DFT results

| Compound | Symmetry | System | Theory | Result |
|---|---|---|---|---|
| LaPb3 | Pm-3m | - | PBEsol | shear modulus (Hill average) 25.00 GPa; Young's modulus (Hill average) 65.20 GPa; elastic constant C11 78.07 GPa; elastic constant C12 44.15 GPa; elastic constant C44 32.43 GPa; Poisson's ratio (Hill average) 0.304 |
| Ga4As3Sb | P3m1 | - | PBEsol | shear modulus (Hill average) 37.21 GPa; Young's modulus (Hill average) 93.35 GPa; elastic constant C11 116.1 GPa; elastic constant C12 42.56 GPa; elastic constant C13 27.95 GPa; elastic constant C33 141.2 GPa |
| In$_{3}$P$_{2}$Sb | Imm2 | - | PET-OMat-S (machine-learned potential) | shear modulus (Hill average) 26.48 GPa; Young's modulus (Hill average) 67.23 GPa; Poisson's ratio (Hill average) 0.269; Vickers hardness (empirical estimate) 3.998 GPa; longitudinal speed of sound in a polycrystal 4.114 km/s; transverse speed of sound in a polycrystal 2.311 km/s |
| zinc-blende BeS | F-43m | -3% uniaxial strain along [111] | PBEsol | shear modulus (Hill average) 67.68 GPa; Young's modulus (Hill average) 167.0 GPa; energy relative to the unstrained cell 8.272 meV/atom; uniaxial stress, positive in tension -6.054 GPa; Poisson's ratio (Hill average) 0.234 |